DFT results

optB86b-vdW predicts that Bi2O6S (space group C2/c) has a theoretical widest gap near the Fermi level of 2.873 eV and a theoretical gap between filled and empty levels of 2.873 eV.
DFT-HSE06 gives Ge3MgSr(001) (space group Cmcm) (8.1 Å film) (remark: doubtful: it includes the strain energy of another functional's geometry) a surface energy of 0.72 J/m2.
r2SCAN+SOC predicts that Cd2P2Ra(11-20) (space group P-3m1) (11.0 Å film) has a theoretical smallest direct gap of 0.821 eV.
DFT-HSE06 predicts that the (100) surface of Zr2TaSi2 (space group P4/mbm) (6.8 Å film) has a density of states within about 0.2 eV of the Fermi level of 0.680 states/eV per atom.
DFT-PBEsol predicts that Y5IrRhO12 (space group C2) has a Poisson's ratio (Hill average) of 0.315, a longitudinal speed of sound in a polycrystal of 6.318 km/s, a transverse speed of sound in a polycrystal of 3.282 km/s and an elastic Debye temperature of 465.9 K.
DFT-r2SCAN predicts that IrYZn(100) (space group Cmcm) (4.1 Å film) has a mean distance to the nearest neighbour of 2.519 Å, a distance between the film's outermost nuclei of 3.272 Å and a shortest distance between two atoms of 2.459 Å.
DFT-r2SCAN gives AsMgPt (space group F-43m) a density of states within about 0.2 eV of the Fermi level of 0.412 states/eV per atom and a mean Fermi velocity of 7.394 10⁵ m/s.
DFT-r2SCAN predicts that Ge8Mo3Ti (space group Pm) has a volume of 15.9 Å³/atom.
M06-2X gives Ag2CdSSeSnTe2 (space group P1) a median energy of the optical transitions of 7.583 eV.
DFT-HSE06 predicts that the (11-20) surface of BaAg2 (space group P6/mmm) (14.4 Å film) has a theoretical band gap of 0.00 eV.
DFT-r2SCAN predicts that the (001) surface of Sr2SnS3 (space group C2/c) (11.9 Å film) has a surface energy of 0.45 J/m2.
DFT-PBEsol gives H on the O site (H_O) (site 2 of 3) in orthorhombic dibarium silicate (1 in 16) a net spin moment of the cell of 1 μB and a largest spin moment on one atom of 0.077 μB.
DFT-r2SCAN gives Hg on the Zn site (Hg_Zn) (site 2 of 5) in CaYZn10 (space group Pmmm) (1 in 20) a density of states within about 0.4 eV of the Fermi level of 0.300 states/eV per atom.
DFT-PBEsol predicts that Ta on the W site (Ta_W) (next to 9 Al and 3 Cu) in AgAl8CuW2 (space group P312) (1 in 6) has a substitution energy of -0.21 eV.
PBEsol+SOC gives AgAl3Co2(110) (space group P4/mmm) (4.0 Å film) a work function of 4.67 eV.
HSEsol predicts that Nb2Ru3Ti(11-20) (space group P-3m1) (8.8 Å film) has a work function of 4.65 eV.
DFT-r2SCAN predicts that Sn substituting for Si in CaCo2SiGe (space group I4mm) (1 in 5) has a lattice constant a of 3.936 Å, a lattice constant c of 10.22 Å, a mean distance from the doped site to its 4 nearest neighbours of 2.453 Å and a change in volume per atom of 3.309 %.
DFT-PBEsol predicts that Br4Cs2Yb (space group I4/mmm) has a mean electron effective mass of 0.34 m_e.
HSEsol+SOC gives the (110) surface of La2Ni2Ga (space group Cmmm) (11.3 Å film) (remark: doubtful: it includes the strain energy of another functional's geometry) a surface energy of 1.21 J/m2.
HSE06+D3(BJ) gives neutral Hf on the Ta site (Hf_Ta) in HfS2TaTe2 (space group P3m1) (24-atom cell) a density of states within about 0.4 eV of the Fermi level of 0.326 states/eV per atom.
DFT-HSE06 gives dibismuth triselenide(0001) (space group R-3c) (9.7 Å film) a theoretical band gap of 1.35 eV. Measurements on bulk Bi2Se3 (tetradymite, R-3m) find a band gap of 0.27 eV (298 K).
HSE12s gives BaGePtSr(11-20) (space group R3m) (6.6 Å film) (remark: doubtful: it includes the strain energy of another functional's geometry) a surface energy of 0.60 J/m2.
LDA+U gives a sheet of Br6GeMn2 (space group C2/m) (2 layers) an electron affinity of 3.71 eV.
r2SCAN+D3(BJ) predicts that a neutral Al monovacancy (V_Al) in AlRu4Ti5 (space group P4/mmm) (40-atom cell, from the pure elements) (remark: doubtful: it includes the strain energy of another functional's geometry) has a formation energy of 2.10 eV.
HSE06+D3 predicts that a sheet of Hf3TiSe8 (space group R-3m) (2 layers) has a theoretical smallest direct gap of 0.804 eV.
MS1 gives AuLaSi(11-20) (space group P-6m2) (6.5 Å film) (remark: doubtful: it includes the strain energy of another functional's geometry) a surface energy of 1.23 J/m2.
DFT-HSE06 gives Ba2H2Te (space group I4/mmm) a theoretical smallest direct gap of 2.452 eV.
PET-MAD-S 1.6 (machine-learned potential) gives FrSeO2F (space group P21/m) (remark: doubtful: it relaxed to a cell whose proportions differ from the given one's by over 8%; without LO-TO splitting) a highest zone-center phonon frequency of 875 cm-1.
DFT-PBEsol gives In on the Al site (In_Al) in AlFeGa4 (space group I4/mcm) (1 in 4) a density of states within about 0.4 eV of the Fermi level of 0.627 states/eV per atom.
DFT-r2SCAN gives a (100) film of CaFe2PSi (about 8 Å thick, with Ba for the outermost Ca) (remark: doubtful: the cell isn't fully relaxed) a work function of 2.87 eV.
HISS predicts that the (110) surface of ZrRhAu (space group I4mm) (12.1 Å film) has a density of states within about 0.2 eV of the Fermi level of 0.322 states/eV per atom.
vdW-DF3-opt1 gives InPd2Sb (space group P21/c) (remark: doubtful: it includes the strain energy of another functional's geometry) a formation energy of -0.46 eV/atom.